First-principles data

CoRuSr2Si2 (P-4m2, no. 115), neutral Sr vacancy, 24-atom cell / PBEsol / density of states within about 0.4 eV of the Fermi energy 0.555 states/eV per atom
BiGaNi2Hf2 (I-42d, no. 122) / PBEsol+DMFT / long-time d-shell moment in the paramagnet (maximum over sites) 0.016 μ_B / maximum instantaneous local moment of a d shell 1.004 μ_B
Mo2AsS2 (P21/m) / r²SCAN / atomic volume 17 Å³ per atom
Cu3K3P2 (R-3m, no. 166), neutral K vacancy (14-fold site), 32-atom cell / HSE06 / calculated largest energy gap near the Fermi level 2.046 eV / calculated gap between the highest occupied and lowest unoccupied levels 0.000 eV
AuNb8(110) surface (I4/mmm, no. 139), 6.8 Å film / HISS / calculated bandgap energy 0.0 eV
SnAu3La3Mg2 (Amm2, no. 38) / r²SCAN / calculated bandgap energy 0.0 eV
titanium monosulfide(11-20) surface (P6_3/mmc, no. 194), 11.2 Å film / r²SCAN / calculated bandgap energy 0.0 eV
ScMgSe2 (R3m, no. 160), Se-site Cl (site 1 of 2), 1 in 14 / r²SCAN / lattice constant a 3.772 Å / c 19.98 Å / mean distance between the dopant and its 6 nearest neighbours 2.838 Å / relative change in volume per atom -0.358 %